{"formula": "Al2 As1 In2 Sb3", "sg": "Pmm2", "xc": "PET-OMAD-S (machine-learned potential)", "bulk modulus [GPa]": 49}
{"formula": "Mg1 Se2 Zn1", "sg": "P3m1", "case": "(0001)-plane biaxial strain: +0.8%", "xc": "PBEsol+D3(BJ)", "volume [Å³ per atom]": 24.4}
{"formula": "As1 P1 Zn3", "sg": "Cmme", "case": "at a pressure of 8 GPa", "xc": "PET-OMAD-S (machine-learned potential)", "volume [Å³ per atom]": 17.2}
{"formula": "Cd7 Ge1", "sg": "P4/mmm", "xc": "DFT (PBEsol)", "remark": "without LO-TO splitting", "highest zone-center phonon frequency [cm⁻¹]": 125}
{"formula": "Re1 Te2", "case": "two-dimensional structure, at the lattice parameters of WTe2", "xc": "DFT (PBEsol)", "net magnetic moment [μB per atom]": 0.28}
{"formula": "Z-phase NbCrN", "case": "(001)-plane biaxial strain: -1%", "xc": "PET-MAD-S 1.6 (machine-learned potential)", "energy relative to the unstrained cell [meV/atom]": 5.116, "mean in-plane stress, positive in tension [GPa]": -7.475}
{"formula": "Fe2 Pd3 Pt3", "sg": "P4mm", "case": "(001)-plane biaxial strain: +1.6%", "xc": "EAM (force field)", "energy relative to the unstrained cell [meV/atom]": 4.558, "mean in-plane stress, positive in tension [GPa]": 3.191}
{"formula": "As3 Ga7 P4", "sg": "R3", "case": "(0001)-plane biaxial strain: +1%", "xc": "DFT (PBEsol)", "strain normal to the (0001) plane [%]": -0.453}